Interstitial Mo in wurtzite GaN [P63mc] (charge +1, spin 1/2, about C3v symmetry, nucleus: N with 4 Ga at 1.92 to 2.20 Å and 1 Mo at 2.25 Å, 2.25 Å from the atom with the most spin, mean of 3 alike) was studied in hybrid DFT (HSE06), where its spin-up minus spin-down p occupation in the atom's PAW sphere equals 0.024 electrons.
the gas-phase reaction Ir(hfac)(CO) + CH4 → IrH(hfac)(CH3)(CO) (hfac: hexafluoroacetylacetonate) was studied in ωB97X-D3(BJ), where its Hirshfeld atomic charge on iridium in reactant 1 equals 0.16 e, its length of the carbon–hydrogen bond that reacts in the second reactant equals 1.10 Å, its MBO(C–H) for the reacting bond in the second reactant equals 1.00 and its Hirshfeld charge of the carbon atom in the second reactant equals -0.17 e.
Within r2SCAN ΔSCF on r2SCAN+rVV10 geometries, a Ga atom (in C4H10Ga; bonded to 2 C, and to 2 O of the surface) of the adsorbed product of the step GaEt3 → GaEt2* + Et* on bare monoclinic-phase HfO2 (-111) substrate (at a coverage of 0.76/nm²) (remark: not checked against measurements; the product may have lower forms) is found to have a Ga 2p3/2 core-level shift (CLS) vs. gas-phase TEGa Ga bonded to 3 C of -0.74 eV, an initial-state part of the Ga 2p3/2 shift (relative to Ga bonded to 3 C in gaseous GaEt3) of 0.26 eV and a final-state (screening) part of the Ga 2p3/2 shift (relative to Ga bonded to 3 C in gaseous GaEt3) of -1.00 eV.
Within DFT (r2SCAN), a Zn atom (bonded to 4 O; 3.55 Å from the defect) at interstitial H (charge -1; as a hydroxyl; nearest metals In at 2.5 Å, In at 2.7 Å, In at 2.8 Å, In at 2.8 Å and In at 3.1 Å) in amorphous indium zinc oxide with an atomic In:Zn ratio of 1:1 (remark: not checked against measurements; a learned potential made the glass; it may ionize in a larger cell; metals trap two of the electrons, and in HSE06 such forms are almost never as stable as charge +1; without the cell's charged background, about 0.2 eV higher per unit of positive charge; with the core hole its sign may differ) is found to have an initial-state Zn 1s core-level shift (CLS) from the mean Zn binding energy in the defect-free film of -0.06 eV and an initial-state contribution to the Zn 1s binding energy shift, referenced to the same atom with no defect present of -0.06 eV.
Within r2SCAN+rVV10, the ligand transfer F* + SiCl3(CH3) → Cl* + SiFCl2(CH3), which hands Cl to a top Al atom (originally bonded to 4 F and 2 O) on amorphous form of AlOF (periodic surface cell, 1.39 nm² in area) (remark: this method missed its lab check on barriers; one site of one small amorphous model; the barrier may be largely the molecule's release from another site; the starting site has a lower form) is found to have an activation barrier relative to the adsorbed state of 1.11 eV, an apparent activation barrier relative to the separated reactants of 0.43 eV, a transition-state energy relative to the adsorbed products of 1.45 eV and an effective activation energy Ea,eff (largest uphill climb from any state to a later one, desorption included) of 1.11 eV.
The reaction O-SnBr3* + H2O → O-SnBr2(OH)* + HBr (co-reactant's ligand exchange; following O-H* + SnBr4 → O-SnBr3* + HBr; the grafted Sn is bonded to one O and one OH of the surface) on OH-covered bixbyite In2O3(111), bridging OH site density 3.4 per nm² (slab model with a 1.78 nm² lateral cell) was studied in r2SCAN+rVV10, where its transition-state interatomic distance of the H–Br bond made in the reaction equals 1.43 Å, its transition-state interatomic distance of the Sn–O bond made in the reaction equals 2.01 Å, its d(O–H) at the TS (bond cleaved) equals 2.31 Å, its d(Sn–Br) at the TS (bond cleaved) equals 4.86 Å and its lower bound on ν‡ (imaginary mode, absolute value) equals 70 cm⁻¹.
Within LAK ΔSCF on r2SCAN geometries, the metal atom (of those within 4 Å) whose 1s level changes most at interstitial H (charge +1) in amorphous InGaZnO4 of low density (5.53 g/cm³) (remark: not checked against measurements; a learned potential made the glass; without the cell's charged background, about 0.2 eV higher per unit of positive charge; some sites include a lasting rearrangement of the glass) is found to have an In 3d binding energy minus its mean value in the defect-free film (minimum over 12 In sites) of -0.30 eV, a highest In 3d core-level shift among 12 In sites, relative to the mean In 3d binding energy of the defect-free film of 0.72 eV and an average In 3d binding energy shift of the 8 In atoms coordinated by 5 O, with respect to the In average in the defect-free film of 0.39 eV.
Within r2SCAN on HSE06 geometries, substitutional Fe on the Si site in 3C-silicon carbide [F-43m] (3C polytype, charge 0, spin 2, about C3v symmetry, nucleus: C with 4 Si at 1.88 to 1.89 Å, 4.76 Å from the atom with the most spin, mean of 6 alike) (remark: may be spin-contaminated; in a test radical the isotropic part was over 25% off the all-electron value) is found to have a carbon-13 contact hyperfine coupling of 3.32 MHz and a dipolar part of the ¹³C hyperfine interaction, (A∥ − A_iso)/2 of 0.59 MHz.
Within transition-state theory with Eckart tunneling on PBE0-D3(BJ)//ωB97X-D3(BJ), the gas-phase protolysis NbCp(CO)4 + N2H4 → Nb(NH2NH)(CO)4 + CpH (remark: the same calculation in ωB97M-V missed its lab check on rates) is found to have a log₁₀ of the second-order rate constant (cm³ molecule⁻¹ s⁻¹) in the infinite-pressure limit at 100 °C of -32.0, a log₁₀ of the second-order rate constant (cm³ molecule⁻¹ s⁻¹) in the infinite-pressure limit at 200 °C of -28.4, a log₁₀ of the second-order rate constant (cm³ molecule⁻¹ s⁻¹) in the infinite-pressure limit at 300 °C of -26.1 and a log₁₀ of the second-order rate constant (cm³ molecule⁻¹ s⁻¹) in the infinite-pressure limit at 400 °C of -24.4.
Within HSE06-D3(BJ) on r2SCAN+rVV10 geometries, a single O2 molecule on an intact free-standing monolayer of InSe (remark: r2SCAN+rVV10 missed its lab check on the few such cases measured; bonds of the sheet break open; one such state, which may not be the lowest) is found to have a dissociative chemisorption energy relative to the free gas molecule of -3.19 eV.
Within DFT (r2SCAN), decohesion between adjacent (10-10) planes in Ti2AlN [P63/mmc] (MAX-phase structure, a corrugated cut whose sides interlock by 0.86 Å, with Al outermost on both sides) is found to have a longitudinal stiffness coefficient C_nnnn along the plane normal n of 338 GPa.
Within RPBE + harmonic transition-state theory on rescaled r2SCAN geometries and vibrations, B migration by the interstitial mechanism in Au [Fm-3m] (under 1 bar each of B2H6 and H2, as if the solution stayed dilute and no compound formed) (remark: the same calculation in r2SCAN missed its lab check on diffusivities) is found to have a log10 permeability in atoms/(m·s) at 100 °C of -3.5, a log10 permeability in atoms/(m·s) at 400 °C of 10.5 and a log10 permeability in atoms/(m·s) at 800 °C of 17.2.